| Crystal | Functional | Remark | Result |
|---|---|---|---|
| Au(111) contact on MgB4(100) | r2SCAN+rVV10 with HSE06 band edges | this method failed a lab check: a barrier's change between two metals on one substrate | electron barrier 1.28 eV; hole barrier -0.605 eV |
| monolayer PtS2 on Mo(100) | r2SCAN+rVV10 | the sheet didn't stay whole | unrelaxed work of separation 3.94 J/m²; spacing 1.88 Å; work function of the contact 3.92 eV; change of vacuum level on adding the sheet 1.63 eV |
| Rb2TeCl6(110) on a tetragonal BaTiO3(110) substrate | r2SCAN+rVV10 with HSE06 band edges | - | valence offset (film less substrate) 0.162 eV; conduction offset (film less substrate) -0.0478 eV |
| film of BaAgSb(10-10) on CaO(100) | r2SCAN+rVV10 | - | work of separation 0.509 J/m²; shortest distance across 2.29 Å; interface dipole 0.804 eV |